Calculated properties

Crystal  Symmetry  System  Functional  Result  observed
TaRb3Se4  No. 62  gap: HSE06  the Bethe-Salpeter equation (on r2SCAN's bands, from HSE06's gap)  optical gap (first bright exciton, based on the HSE06 fundamental gap) 2.33 eV  -
half-Heusler BiNiSc  -  -  hybrid DFT (HSE06)  calculated minimum vertical gap between the valence and conduction bands 1.30 eV  -
Ag6Sr5Te2  No. 166  -  r2SCAN+rVV10  ρ 5.81 g/cm^3; decomposition energy (negative if stable) 38 meV per atom; cohesive energy 3.37 eV/atom; density of states at the Fermi level 0.30 per eV per atom  -
Y3HgInCl12  Cm  -  r2SCAN+rVV10  E_f -2.19 eV/atom  -
CdAu3  No. 194  wavelength: 633, thickness: 10  PBEsol, from the optical spectrum  Drude plasma frequency 7.76 eV  -
SrCl2O4  No. 68  -  r2SCAN+rVV10  ρ 3.43 g/cm^3; decomposition energy (negative if stable) 278 meV per atom; cohesive energy 3.30 eV/atom  SrCl2O4 (phase not stated): density 3.23 g/cm³ (298 K)
AlLi3N2  No. 122  -  hybrid DFT (HSE06)  calculated minimum vertical gap between the valence and conduction bands 4.01 eV  AlLi3N2 (cubic, Ia-3): band gap 4.4 eV
Al2GaRe  No. 136  -  DFT (r2SCAN)  E_f -0.15 eV/atom  -